Calculated properties

We ran r2SCAN on SrIn4As2 (C2/m) and found that its mass density is 6.085 g/cc, its mean distance to the closest neighbouring atom is 2.856 Å, its lattice parameter a is 11.94 Å, its lattice constant b is 3.961 Å, its cell parameter along the c axis is 9.061 Å and its conventional unit cell angle β is 117.4 deg.

When monoclinic TaPt2Se4Te2 (Cm) is calculated with rev-vdW-DF2, the mass density is 8.973 g/cc, the mean distance to the closest neighbouring atom is 2.567 Å, the lattice parameter a is 19.18 Å, the lattice constant b is 3.713 Å, the cell parameter along the c axis is 5.938 Å and the conventional unit cell angle β is 91.30 deg.

When tetragonal CaCoNiSn2 (I-4m2) is calculated with PBEsol, the mass density is 6.656 g/cc, the mean distance to the closest neighbouring atom is 2.653 Å, the lattice parameter a is 4.249 Å, the cell parameter along the c axis is 10.92 Å and the mean distance d_avg of the 5 nearest atoms from the Sn site is 2.564 Å.

We ran r2SCAN on tetragonal Ir2Si3 (P-4c2) and found that its mass density is 10.78 g/cc, its mean distance to the closest neighbouring atom is 2.393 Å, its lattice parameter a is 5.768 Å, its cell parameter along the c axis is 8.680 Å and its average distance from the Ir site to its first coordination shell is 2.502 Å.

We ran HSE06 on tetragonal Ba2Ca2AsBiS (I4mm) and found that its mass density is 4.634 g/cc, its mean distance to the closest neighbouring atom is 2.989 Å, its lattice parameter a is 5.207 Å, its cell parameter along the c axis is 17.73 Å and its mean distance d_avg of the 9 nearest atoms from the As site is 3.555 Å.

Experiment gives ZnSnAs2 (chalcopyrite, I-42d) a density of 5.53 g/cm³ (pycnometric). When orthorhombic ZnSnAs2 (Ama2) is calculated with r2SCAN, the mass density is 5.476 g/cc, the mean distance to the closest neighbouring atom is 2.493 Å, the lattice parameter a is 8.304 Å, the lattice constant b is 8.302 Å and the cell parameter along the c axis is 11.75 Å.

We ran r2SCAN on rhombohedral Ru3Ir2Ni2 (R-3m) and found that its mass density is 14.66 g/cc, its mean distance to the closest neighbouring atom is 2.591 Å, its lattice parameter a is 2.662 Å, its cell parameter along the c axis is 44.56 Å and its mean distance d_avg of the 12 nearest atoms from the Ni site is 2.622 Å.

We ran PBEsol on CrPd2Ni (I-4m2) and found that its mass density is 10.33 g/cc, its mean distance to the closest neighbouring atom is 2.618 Å, its lattice parameter a is 3.703 Å, its cell parameter along the c axis is 7.583 Å and its mean distance d_avg of the 12 nearest atoms from the Pd site is 2.639 Å.

We ran r2SCAN on tetragonal CaHf2Pt3 (P4/mmm) and found that its mass density is 13.86 g/cc, its mean distance to the closest neighbouring atom is 2.843 Å, its lattice parameter a is 3.365 Å, its cell parameter along the c axis is 10.39 Å and its mean distance d_avg of the 8 nearest atoms from the Hf site is 2.816 Å.

When TlInO2 (Ima2) is calculated with HSE06, the mass density is 7.697 g/cc, the mean distance to the closest neighbouring atom is 2.171 Å, the lattice parameter a is 6.171 Å, the lattice constant b is 8.627 Å, the cell parameter along the c axis is 5.692 Å and the mean distance d_avg of the 4 nearest atoms from the In site is 2.062 Å.

When orthorhombic Ge2H6O2S (Cmcm) is calculated with HSE06+D3, the mass density is 2.268 g/cc, the mean distance to the closest neighbouring atom is 1.499 Å, the lattice constant b is 9.503 Å, the cell parameter along the c axis is 8.513 Å and the mean distance d_avg of the 3 nearest atoms from the Ge site is 1.517 Å.

We ran r2SCAN on InGa3PAs3 (Pmm2) and found that its mass density is 5.144 g/cc, its mean distance to the closest neighbouring atom is 2.444 Å, its lattice parameter a is 4.036 Å, its lattice constant b is 8.103 Å, its cell parameter along the c axis is 5.723 Å and its mean distance d_avg of the 4 nearest atoms from the As site is 2.505 Å.

When Ba3CaS4 (Pm-3m) is calculated with HSE06, the mass density is 3.908 g/cc and the mean distance to the closest neighbouring atom is 3.135 Å.

We ran PBEsol on tetragonal KLuTe4 (P4/nbm) and found that its mass density is 6.213 g/cc, its mean distance to the closest neighbouring atom is 3.003 Å, its lattice parameter a is 6.676 Å, its cell parameter along the c axis is 8.688 Å and its mean distance d_avg of the 8 nearest atoms from the Lu site is 3.105 Å.

We ran r2SCAN on Co4Ni2Pd3 (Immm) and found that its mass density is 10.11 g/cc, its mean distance to the closest neighbouring atom is 2.475 Å, its lattice parameter a is 3.510 Å, its lattice constant b is 7.862 Å, its cell parameter along the c axis is 8.006 Å and its mean distance d_avg of the 12 nearest atoms from the Co site is 2.584 Å.

When L12 PtNi3 (Pm-3m) (spins alternating (111) planes) is calculated with PBEsol, the mass density is 13.34 g/cc and the mean distance to the closest neighbouring atom is 2.537 Å.

We ran PBEsol on rhombohedral Ni3Tl2SeS (R3m) and found that its mass density is 9.664 g/cc, its mean distance to the closest neighbouring atom is 2.337 Å, its lattice parameter a is 5.435 Å, its cell parameter along the c axis is 14.02 Å and its mean distance d_avg of the 2 nearest atoms from the Ni site is 2.210 Å.

We ran r2SCAN on monoclinic LuGa3C3 (Cc) and found that its mass density is 7.555 g/cc, its mean distance to the closest neighbouring atom is 2.051 Å, its lattice parameter a is 8.535 Å, its lattice constant b is 9.144 Å, its cell parameter along the c axis is 6.236 Å and its conventional unit cell angle β is 130.6 deg.

When tetragonal WCo6 (I4/mmm) is calculated with r2SCAN, the mass density is 10.97 g/cc, the mean distance to the closest neighbouring atom is 2.472 Å, the lattice parameter a is 2.571 Å, the cell parameter along the c axis is 24.61 Å and the mean distance d_avg of the 8 nearest atoms from the Co site is 2.482 Å.

When Au3Cu2 (R-3m) is calculated with r2SCAN, the mass density is 15.46 g/cc, the mean distance to the closest neighbouring atom is 2.656 Å, the lattice parameter a is 2.870 Å, the cell parameter along the c axis is 32.42 Å and the mean distance d_avg of the 12 nearest atoms from the Au site is 2.820 Å.

When hexagonal Mn5Au (P-62m) is calculated with r2SCAN (remark: doubtful), the mass density is 8.391 g/cc, the mean distance to the closest neighbouring atom is 2.754 Å, the lattice parameter a is 4.940 Å, the cell parameter along the c axis is 4.416 Å and the mean distance d_avg of the 12 nearest atoms from the Au site is 2.804 Å.

We ran PBEsol on Ce2Cu2Cd (Immm) and found that its mass density is 8.360 g/cc, its mean distance to the closest neighbouring atom is 2.723 Å, its lattice parameter a is 4.579 Å, its lattice constant b is 6.037 Å and its mean distance d_avg of the 15 nearest atoms from the Ce site is 3.287 Å.

We ran r2SCAN on cubic Ge7C (P-43m) and found that its mass density is 5.461 g/cc, its mean distance to the closest neighbouring atom is 2.232 Å, its lattice parameter a is 5.409 Å and its mean distance d_avg of the 4 nearest atoms from the C site is 2.115 Å.

We ran r2SCAN on monoclinic Mn3Fe2IrSi6 (C2/m) and found that its mass density is 8.136 g/cc, its mean distance to the closest neighbouring atom is 2.366 Å, its lattice parameter a is 7.910 Å, its lattice constant b is 5.581 Å, its cell parameter along the c axis is 6.220 Å and its conventional unit cell angle β is 108.7 deg.

We ran r2SCAN on tetragonal TiIr4Ge3 (I4/mmm) and found that its mass density is 14.70 g/cc, its mean distance to the closest neighbouring atom is 2.664 Å, its lattice parameter a is 4.520 Å, its cell parameter along the c axis is 11.44 Å and its mean distance d_avg of the 8 nearest atoms from the Ir site is 2.674 Å.

When Fe3PtCo4 (P4/mmm) is calculated with PBEsol, the mass density is 10.84 g/cc, the mean distance to the closest neighbouring atom is 2.414 Å, the lattice parameter a is 5.717 Å, the cell parameter along the c axis is 2.806 Å and the mean distance d_avg of the 12 nearest atoms from the Co site is 2.558 Å.

When rhombohedral NiAgPt5 (R3m) is calculated with r2SCAN, the mass density is 18.08 g/cc, the mean distance to the closest neighbouring atom is 2.694 Å, the lattice parameter a is 2.759 Å, the cell parameter along the c axis is 47.75 Å and the mean distance d_avg of the 12 nearest atoms from the Pt site is 2.781 Å.

Measurements on Cl (solid, Cmce) find a density of 2.09 g/cm³ (solidified gas). When tetragonal Cl (I4/m) is calculated with HSE06+D3 (remark: doubtful: two programs disagree under rev-vdW-DF2), the mass density is 1.623 g/cc, the mean distance to the closest neighbouring atom is 1.971 Å and the average distance from the Cl site to its first coordination shell is 1.971 Å.

We ran PBEsol on tetragonal Nb8Ru3Zn (P4/mmm) and found that its mass density is 9.488 g/cc, its mean distance to the closest neighbouring atom is 2.741 Å, its lattice parameter a is 3.217 Å, its cell parameter along the c axis is 18.80 Å and its average distance from the Nb site to its first coordination shell is 2.944 Å.

We ran r2SCAN on hexagonal MnGa2Al6 (P-62m) and found that its mass density is 4.275 g/cc, its mean distance to the closest neighbouring atom is 2.530 Å, its lattice parameter a is 7.119 Å, its cell parameter along the c axis is 3.153 Å and its mean distance d_avg of the 9 nearest atoms from the Mn site is 2.480 Å.

We ran r2SCAN on trigonal CaMnTeSO8 (P3m1) and found that its mass density is 3.659 g/cc, its mean distance to the closest neighbouring atom is 1.746 Å, its lattice parameter a is 5.498 Å, its cell parameter along the c axis is 6.634 Å and its mean distance d_avg of the 6 nearest atoms from the Mn site is 2.146 Å.

When SrMg3PbN4 (P1) (P1 order with 46% unlike pairs) is calculated with HSE06, the mass density is 5.359 g/cc, the mean distance to the closest neighbouring atom is 2.149 Å, the lattice parameter a is 6.271 Å, the lattice constant b is 6.477 Å and the cell parameter along the c axis is 6.977 Å.